DFT results

| Compound | Case | Functional | Remark | Result |
|---|---|---|---|---|
| t-ZrO$_{2}$ (110) slab in vacuum (P42/nmc, 3 cation layers) | hkl relative to a 3.6 Å × 3.6 Å × 5.2 Å cell, unpassivated | r²SCAN+rVV10 | this method missed its lab check; the film left that phase as it relaxed, and what it became depends on the search | (d_1,2 − d$_{bulk}$)/d$_{bulk}$ for cation planes numbered from the surface (mean over both sides of the slab) 6.7 % |
| a free-standing (210) film of 3 cation layers cut from antipolar orthorhombic (Pbca) HfO2 | indexed on a 10.0 × 5.2 × 5.0 Å cell, bare | r²SCAN+rVV10 | this method missed its lab check; it may have no barrier to the lower form; only metastable | bulk-referenced out-of-plane strain between cation planes 1 and 2 (labeled from the higher-vacuum-level side) -1.9 %; bulk-referenced out-of-plane strain between cation planes 2 and 3 (labeled from the higher-vacuum-level side) -11.8 % |
| isolated slab with 5 metal-atom layers built from bulk antipolar Pbca Hf$_{0.5}$Zr$_{0.5}$O$_{2}$ in the (211) orientation | cations ordered in alternating Hf and Zr planes, 4 H$_{2}$O added to each face of the 90 Å² surface cell, Miller indices for a 10.0 × 5.2 × 5.1 Å cell | r²SCAN+rVV10 | not checked against measurements; sensitive to the arrangement of H | bulk-referenced out-of-plane strain between cation planes 1 and 2 (labeled from the higher-vacuum-level side) 0.6 %; bulk-referenced out-of-plane strain between cation planes 2 and 3 (labeled from the higher-vacuum-level side) 0.1 %; bulk-referenced out-of-plane strain between cation planes 3 and 4 (labeled from the higher-vacuum-level side) 0.1 %; bulk-referenced out-of-plane strain between cation planes 4 and 5 (labeled from the higher-vacuum-level side) -0.3 % |